Simulation summary

DFT (PBEsol) gives an ilmenite NbLiO3(0001) slab (4.7 Å film) a calculated band-gap energy of 4.09 eV. Experimentally, bulk NbLiO3 (R3c) has an optical gap of 3.7 eV (single crystal).
PET-OMat-S (machine-learned potential) gives the (001) surface of Zr2N [P42/mnm] (4.9 Å film) an E_surf of 2.05 J m⁻².
DFT (PBEsol) gives a TaNO(001) slab [C2/m, #12] (19.2 Å film) an electron affinity χ of 4.45 eV.
PBEsol+D3 gives a rocksalt BaSe(110) slab (6.9 Å film) a calculated lowest direct band-gap energy E_dir of 0.907 eV. In experiments on bulk BaSe (NaCl structure, Fm-3m), the smallest direct gap is 3.66 eV (2 K, at X).